| Compound | System | Functional | Remark | Result |
|---|---|---|---|---|
| La₂Si₂O₇ in the amorphous state | reaction Si-O + HF → Si-F + H-O of one molecule with one Si-O bond, reaction at Si in 4-fold O coordination, cleaving a representative 1.6 Å bond to O that is linked to 1 Si and 2 La at 124° and 134° to the cleaved bond | PBE0-D3(BJ) on r2SCAN+rVV10 geometries | a learned potential made the glass | computed zone-centre energy gap of the cell prior to the molecule's arrival 6.96 eV |
| a-SiO_x with x = 1.75 (simulation cell: Si₄₀O₇₀) | reaction Si-Si + NH3 → Si-NH2 + H-Si of one molecule with one Si-Si bond, for one 2.35 Å bond taken as typical, between an attacked Si with 3 O and 1 Si nearest neighbours and a leaving Si with 3 O and 1 Si at 102°, 103° and 132° to the bond | PBE0-D3(BJ) on r2SCAN+rVV10 geometries | the glass is a bond-switching model | computed zone-centre energy gap of the cell prior to the molecule's arrival 6.37 eV; computed Γ-point band gap of the supercell in the pre-reaction complex 6.35 eV; computed zone-centre energy gap of the cell at the reaction's saddle point 6.00 eV; computed Eg(Γ) of the product cell 6.43 eV |
| Sc₂O₃ in the amorphous state | reaction Sc-O + HF → Sc-F + H-O of one molecule with one Sc-O bond, for a single typical 2.04 Å bond, target Sc 5-fold coordinated by O, leaving O 4-fold by Sc at 88°, 89° and 134° to the bond | PBE0-D3(BJ) on r2SCAN+rVV10 geometries | a learned potential made the glass | computed zone-centre energy gap of the cell prior to the molecule's arrival 6.29 eV |
| porous organosilicate glass (SiCOH) with a CH3:Si ratio of 2:3 (Si₂₇C₁₈O₄₅H₅₄ model) | reaction Si-CH3 + HBr → Si-Br + CH4 of one molecule with one Si-CH3 bond, scission of one 1.84 Å bond chosen for its low-lying transition state, with 3 O and 1 C around the attacked silicon and 3 H and 1 Si around the leaving carbon, whose other bonds lie 111°, 111° and 111° from it | PBE0-D3(BJ) on r2SCAN+rVV10 geometries | the glass is a bond-switching model | computed zone-centre energy gap of the cell prior to the molecule's arrival 7.77 eV; computed Γ-point band gap of the supercell in the pre-reaction complex 7.27 eV; computed zone-centre energy gap of the cell at the reaction's saddle point 5.39 eV; computed Eg(Γ) of the product cell 7.49 eV |
| BPSG (Si₂₈B₆P₄O₇₅ model, Si:B:P = 14:3:2) | reaction B-O + H2S → B-SH + H-O of one molecule with one B-O bond, attack on the B of one BO3 unit, at a 1.36 Å bond selected for a low-lying product, leaving O shared by 1 B and 1 Si at an angle of 149° | PBE0-D3(BJ) on r2SCAN+rVV10 geometries | the glass is a bond-switching model | computed zone-centre energy gap of the cell prior to the molecule's arrival 7.81 eV; computed Γ-point band gap of the supercell in the pre-reaction complex 5.95 eV; computed zone-centre energy gap of the cell at the reaction's saddle point 7.49 eV; computed Eg(Γ) of the product cell 7.19 eV |
| La₂Hf₂O₇ in the amorphous state | reaction La-O + HCl → La-Cl + H-O of one molecule with one La-O bond, one 2.41 Å target bond screened for a low TS and a low product, attacked La coordinated by 6 O, leaving O coordinated by 1 Hf and 2 La at 86° and 117° to the bond | PBE0-D3(BJ) on r2SCAN+rVV10 geometries | a learned potential made the glass | computed zone-centre energy gap of the cell prior to the molecule's arrival 6.05 eV |
| hydrogenated a-SiCN containing 21 atom % H (Si₄₆N₃₂C₂₆H₂₈ supercell) | reaction Si-N + HCl → Si-Cl + H-N of one molecule with one Si-N bond, one typical scissile bond of 1.73 Å, first coordination shell of the attacked Si: 1 H, 2 N, 1 C, of the leaving N: 3 Si at 123° and 126° from the bond | PBE0-D3(BJ) on r2SCAN+rVV10 geometries | the glass is a bond-switching model; this glass's gap and easiest reactions may be those of defects | computed zone-centre energy gap of the cell prior to the molecule's arrival 3.19 eV |
| ZnSnO₃ in the amorphous state | reaction Sn-O + H2 → Sn-H + H-O of one molecule with one Sn-O bond, at one 1.96 Å bond selected for low product energy, attacked Sn coordinated by 5 O, leaving O by 1 Sn and 2 Zn, its other bonds at 110° and 112° to the breaking bond | r2SCAN+rVV10 | a learned potential made the glass; reducing the cations instead may be far more favourable; the attacked bond doesn't fully break | computed zone-centre energy gap of the cell at the reaction's saddle point 1.30 eV; computed Eg(Γ) of the product cell 1.41 eV |
| amorphous Hf2Si2O5N2 | reaction Si-O + H2 → Si-H + H-O of one molecule with one Si-O bond, at one 1.64 Å bond picked for a low transition state, with the attacked Si bonded to 3 O and 1 N, and the leaving O to 1 Si and 2 Hf at angles of 90° and 138° to the bond | PBE0-D3(BJ) on r2SCAN+rVV10 geometries | a learned potential made the glass | computed zone-centre energy gap of the cell prior to the molecule's arrival 4.96 eV; computed Γ-point band gap of the supercell in the pre-reaction complex 4.97 eV |
| As₂Se₃ in the amorphous state | reaction As-As + HCl → As-Cl + H-As of one molecule with one As-As bond, representative site, As–As bond 2.48 Å, attacked As bound to 2 Se and 1 As, leaving As bound to 2 Se and 1 As at 97° and 102° to the bond | PBE0-D3(BJ) on r2SCAN+rVV10 geometries | a learned potential made the glass | computed zone-centre energy gap of the cell prior to the molecule's arrival 2.72 eV; computed Γ-point band gap of the supercell in the pre-reaction complex 2.71 eV |
| InGaZnO₄ in the amorphous state | reaction Ga-O + HCl → Ga-Cl + H-O of one molecule with one Ga-O bond, representative 1.87 Å Ga–O bond, attacked Ga with 5 O neighbours, leaving O with 1 Ga, 2 Zn, 1 In at 103°, 106°, 131° to the bond | PBE0-D3(BJ) on r2SCAN+rVV10 geometries | a learned potential made the glass | computed zone-centre energy gap of the cell prior to the molecule's arrival 3.24 eV |
| HfSiO₄ in the amorphous state | reaction Si-O + HBr → Si-Br + H-O of one molecule with one Si-O bond, at one 1.6 Å bond selected for low transition-state and product energies, attacked Si coordinated by 4 O, leaving O by 2 Si, Si–O–Si angle 130° | PBE0-D3(BJ) on r2SCAN+rVV10 geometries | a learned potential made the glass; the attacked bond doesn't fully break | computed Eg(Γ) of the product cell 6.69 eV |
| amorphous Nb2O5 | reaction Nb-O + HCl → Nb-Cl + H-O of one molecule with one Nb-O bond, at one 1.94 Å bond picked as typical, with the attacked Nb bonded to 7 O, and the leaving O to 2 Nb at an angle of 166° to the bond | PBE0-D3(BJ) on r2SCAN+rVV10 geometries | a learned potential made the glass; the molecule falls apart with no barrier; the attacked bond doesn't fully break | computed Eg(Γ) of the product cell 4.24 eV |